[DFT-HSE06] trigonal Mn2SrBa4O9 [P321]: electronic dielectric constant = 4.27, optical index n = 2.07, birefringence Δn = 0.115, normal-incidence reflectance below the band gap = 0.121, electronic polarizability = 31.0 Å³ per formula unit
[DFT-r2SCAN] orthorhombic AlBa3O4F [Pnma]: electronic dielectric constant = 3.39, ionic permittivity = 12.3, optical index n = 1.84, birefringence Δn = 0.031, normal-incidence reflectance below the band gap = 0.088, electronic polarizability = 16.3 Å³ per formula unit
[DFT-HSE06] cubic Tl2TeCl6 [Fm-3m]: electronic dielectric constant = 4.15, optical index n = 2.04, birefringence Δn = 0.000, normal-incidence reflectance below the band gap = 0.116, electronic polarizability = 30.6 Å³ per formula unit
[DFT-HSE06] orthorhombic potassium oxopentachloromolybdate(V) [Pnma]: electronic dielectric constant = 2.96, optical index n = 1.72, birefringence Δn = 0.043, normal-incidence reflectance below the band gap = 0.070, electronic polarizability = 20.7 Å³ per formula unit
[r2SCAN and HSE06] monoclinic IrLiK3O4 [C2/c]: electronic dielectric constant = 3.24, ionic permittivity = 6.06, optical index n = 1.80, birefringence Δn = 0.175, normal-incidence reflectance below the band gap = 0.082, electronic polarizability = 15.0 Å³ per formula unit
[DFT-HSE06] orthorhombic RuFeBa4O8 [Cmmm]: electronic dielectric constant = 4.96, optical index n = 2.23, birefringence Δn = 0.098, normal-incidence reflectance below the band gap = 0.145, electronic polarizability = 29.4 Å³ per formula unit
[DFT-HSE06] orthorhombic Nb2Ti2Y4O15 [Imm2]: electronic dielectric constant = 4.99, optical index n = 2.23, birefringence Δn = 0.063, normal-incidence reflectance below the band gap = 0.146, electronic polarizability = 36.2 Å³ per formula unit
[DFT-HSE06] α-strontium cyanamide: electronic dielectric constant = 2.96, optical index n = 1.72, birefringence Δn = 0.301, normal-incidence reflectance below the band gap = 0.070, electronic polarizability = 6.30 Å³ per formula unit